CHCHCHCHCCH* on W(110) / rev-vdW-DF2 / shortest interfacial C–W bond, adsorbate C to surface W: 2.14 Å / shortest interfacial H–W bond, adsorbate H to surface W: 2.10 Å / d_max(C-C) within the adsorbate: 1.47 Å / intra-adsorbate C–H bond length: 1.15 Å